Crystal; Case; Theory; Remark; Reaction energy for filling the oxygen vacancy with ½F2 (charge state 0 → +1, Fermi level at the CBM, negative if favorable) [eV]; Reaction energy for filling the oxygen vacancy with ½F2 (charge state +2 → +1, Fermi level at the CBM, negative if favorable) [eV]
substitutional F at the O site in low-density amorphous InGaZnO4 (ρ = 5.24 g/cm³); at the oxygen site bound to gallium at 1.86 and 1.90 Å and to zinc at 2.03 and 2.27 Å prior to defect formation; HSE06 (relaxed in HSE06); "a learned potential made the glass; not checked against measurements; one site in one model"; -4.23; -3.91